Computed values

Calculations on Ca15Ge9O32 in No. 1 with r2SCAN meta-GGA yield a volumetric mass density of 3.62 g cm⁻³, an energy relative to the most stable decomposition products of 29 meV atom⁻¹ and a cohesive energy per atom of 5.51 eV atom⁻¹.
With HSE06 hybrid DFT, we obtain for BiLa12Nb3O28 in No. 1 an E_form of -3.22 eV atom⁻¹.
Calculations on Zn4(NH2)(OH)2F5 in Pm with HSE06 hybrid DFT yield an average volume per atom of 11.2 Å³ per atom.
With r2SCAN meta-GGA, we obtain for AuIn2 in No. 225 a total magnetic moment per atom of 0.00 μ_B/atom.
Calculations on BaLi2O2 in No. 127 with HSE06 hybrid DFT yield an E_form of -2.05 eV atom⁻¹.
With RPBE, we obtain for the (103) facet of Ir2Os in No. 139 a ΔE_O (RPBE) of 0.38 eV, a ΔE_N (RPBE) of -0.44 eV and a difference in energy of adsorption (N minus O) at the GGA-RPBE level of -0.82 eV.
With r²SCANh, we obtain for As2O48Sn17Ti5 in No. 5 a computed bandgap of 2.12 eV.
With RPBE, we obtain for the (001) facet of AlCo2Pr in No. 51 a ΔE_H (RPBE) of -0.46 eV, a ΔE_N (RPBE) of -0.67 eV and a difference in energy of adsorption (H minus N) at the GGA-RPBE level of 0.21 eV.